According to SevenNet-l3i5 (machine-learned potential), orthorhombic HfAl$_2$ (Cmmm, No. 65) has a formation enthalpy of -0.4 eV/atom.
According to r²SCAN, trigonal trisilver phosphate (P$\bar{3}$m1, No. 164) (remark: doubtful: it includes the strain energy of another functional's geometry) has a formation enthalpy of -1.2 eV/atom. In the lab, Ag3PO4 (cubic, P-43n) shows a formation enthalpy of -990 kJ/mol (298 K).